Tetrakis(ethylmethylamido)hafnium adsorbed on a full inhibitor layer of (dimethylamino)trimethylsilane (bound by SiMe3(NMe2) + H* → SiC3H9* + C2H7N; 2.5 per nm²), less one molecule per cell, on amorphous HfO₂ film surface with an areal OH density of 6.7/nm² (in-plane cell area 1.19 nm²) was studied in HSE06-D3(BJ)//r2SCAN+rVV10 (remark: not checked against measurements; crowded by its periodic images; one patch of a glass that a learned potential made), where its molecular adsorption energy (negative if bound) equals -1.41 eV.